Calculated properties

* NbTi5C2 (Pm): r2SCAN density of states within about 0.4 eV of the Fermi level 0.747 states/eV per atom, energy of mixing from Nb3C and Ti3C in the Pmmn structure 3.235 meV/atom
* TaNb2MoGe8 (Pm): LDA density of states within about 0.4 eV of the Fermi level 0.477 states/eV per atom
* V3SrO8 (C2/m): r2SCAN density of states within about 0.4 eV of the Fermi level 0.138 states/eV per atom, spin polarisation near the Fermi level 97.85 %, largest spin moment on one atom 0.790 μB
* MgFeNi2C (P4/mmm): rev-vdW-DF2 density of states within about 0.4 eV of the Fermi level 0.747 states/eV per atom, spin polarisation near the Fermi level -5.47 %, largest spin moment on one atom 0.316 μB